First-principles data

Task: estimate the HSE06 on r²SCAN+rVV10 geometries result for the (101) head-to-tail 90° domain wall in ferroelectric orthorhombic Hf0.5Zr0.5O2 (Pca21) (a twin that exchanges a and c, by the operation (c,b,a), cations ordered in planes that alternate along b) (remark: not checked against measurements).
Answer: domain wall energy per unit area 382 mJ/m² and domain-wall migration barrier for a one-step shift of the whole wall, with O staying in its cation tetrahedron 131.5 mJ/m²

Task: estimate the LDA on r²SCAN+rVV10 geometries result for the (21-30)-plane 180° domain wall of wz-SiC (an IDB* with a kink every 2½ cells, whose step moves those kinks, at +2% biaxial strain across the polar axis) (remark: not checked against measurements).
Answer: domain wall energy per unit area 499 mJ/m² and areal energy barrier for rigid domain-wall motion by one step 335.6 mJ/m²

Q: What does r2SCAN meta-GGA give for the (100) 180° DW in polar Pca21-phase ZrO2 (with the tetragonal pattern reversed and the polar layers in register) (remark: not checked against measurements)?
A: The domain wall energy per unit area is 268.5 mJ/m², the domain-wall migration barrier for a one-step shift of the whole wall, with O staying in its cation tetrahedron is 856.8 mJ/m² and the cross-wall polarization change (O staying in its cation tetrahedron) is 103.1 μC cm⁻².

Q: What does r2SCAN meta-GGA give for the (010) 180° DW in polar Pca21-phase HfO2 (with the tetragonal pattern reversed and the polar layers in register, which is locally Pbca, strained across the polar axis by 0% along a and +1.5% along b) (remark: not checked against measurements)?
A: The domain wall energy per unit area is -12.5 mJ/m², the domain-wall migration barrier for a one-step shift of the whole wall, with O staying in its cation tetrahedron is 592.9 mJ/m² and the cross-wall polarization change (O staying in its cation tetrahedron) is 99.7 μC cm⁻².

Task: estimate the r²SCAN+rVV10 result for the 180° domain wall on (11-20) in wurtzite ZnO (the armchair inversion boundary) (remark: not checked against measurements).
Answer: domain wall energy per unit area 212.7 mJ/m², areal energy barrier for rigid domain-wall motion by one step 134.1 mJ/m², zero-barrier field for rigid domain-wall motion at 0 K 16 MV/cm and ΔP between the adjacent domains 170.3 μC cm⁻²

Q: What does LDA on r²SCAN+rVV10 geometries give for the (10-10)-plane 180° domain wall of wz-AlN (the zigzag inversion boundary IDB*, at -4% biaxial strain across the polar axis) (remark: not checked against measurements)?
A: The domain wall energy per unit area is 317.4 mJ/m² and the areal energy barrier for rigid domain-wall motion by one step is 811.6 mJ/m².

Q: What does PBEsol on r²SCAN+rVV10 geometries give for the 180° domain wall on (100) in tetragonal PbTi0.750Zr0.250O3 (one random arrangement of 180 sites) (remark: not checked against measurements)?
A: The domain wall energy per unit area is 154 mJ/m² and the mean areal energy barrier for flat-wall motion over one step is 62 mJ/m².

Task: estimate the LDA on r²SCAN+rVV10 geometries result for the (11-20)-plane 180° domain wall of wz-Al0.917Ga0.083N (the armchair inversion boundary, one random arrangement of 240 sites) (remark: not checked against measurements).
Answer: domain wall energy per unit area 316 mJ/m² and mean areal energy barrier for flat-wall motion over one step 304 mJ/m²

Task: estimate the LDA on r²SCAN+rVV10 geometries result for the 180° domain wall on (010) in polar orthorhombic (Pca21) Hf0.821Ti0.179O2 (with the tetragonal pattern reversed and the polar layers in register, which is locally Pbca, one random arrangement of 168 sites) (remark: not checked against measurements).
Answer: domain wall energy per unit area -21 mJ/m² and mean barrier for the wall to move one step, held flat (with oxygen crossing the cation plane) 217 mJ/m²

Q: What does PBEsol on r²SCAN+rVV10 geometries give for the 180° domain wall on (11-20) in wurtzite Al0.667Sc0.167Ga0.167N (the armchair inversion boundary, one random arrangement of 240 sites) (remark: not checked against measurements)?
A: The domain wall energy per unit area is 249 mJ/m² and the mean areal energy barrier for flat-wall motion over one step is 229 mJ/m².

Task: estimate the r²SCAN+rVV10 result for the (11-20)-plane 180° domain wall of wz-GaN (the armchair inversion boundary, at -1% biaxial strain across the polar axis) (remark: not checked against measurements).
Answer: domain wall energy per unit area 423.8 mJ/m², areal energy barrier for rigid domain-wall motion by one step 343.5 mJ/m², zero-barrier field for rigid domain-wall motion at 0 K 27 MV/cm and ΔP between the adjacent domains 276.6 μC cm⁻²

Q: What does r2SCAN meta-GGA give for the 180° ferroelectric domain wall on (100) in tetragonal KNbO3 (at -2% biaxial strain across the polar axis) (remark: not checked against measurements)?
A: The domain wall energy per unit area is 30.9 mJ/m² and the ΔP between the adjacent domains is 115.3 μC cm⁻².

Task: estimate the DFT (PBEsol) result for the (10-10)-plane 180° domain wall of wz-CuBr (the zigzag inversion boundary IDB*, at +3% biaxial strain across the polar axis) (remark: not checked against measurements).
Answer: domain wall energy per unit area 7.6 mJ/m², areal energy barrier for rigid domain-wall motion by one step 81.8 mJ/m² and ΔP between the adjacent domains 54.2 μC cm⁻²

Q: What does r²SCAN on r²SCAN+rVV10 geometries give for the 180° DW parallel to (11-20) in R3c LiNb0.750Ta0.250O3 (the Y wall, one random arrangement of 220 sites) (remark: not checked against measurements)?
A: The domain wall energy per unit area is 149 mJ/m² and the mean areal energy barrier for flat-wall motion over one step is 33 mJ/m².

Q: What does r²SCAN+rVV10 give for the 180° domain wall on (11-20) in wurtzite Al0.750Sc0.250N (the armchair inversion boundary, one random arrangement of 240 sites) (remark: not checked against measurements)?
A: The domain wall energy per unit area is 250 mJ/m² and the mean areal energy barrier for flat-wall motion over one step is 197 mJ/m².

Q: What does r²SCAN+rVV10 give for the (11-20)-plane 180° domain wall of wz-MgS (the armchair inversion boundary, at -3% biaxial strain across the polar axis) (remark: not checked against measurements)?
A: The domain wall energy per unit area is 137.1 mJ/m², the areal energy barrier for rigid domain-wall motion by one step is 145.5 mJ/m², the zero-barrier field for rigid domain-wall motion at 0 K is 25 MV/cm and the ΔP between the adjacent domains is 123.0 μC cm⁻².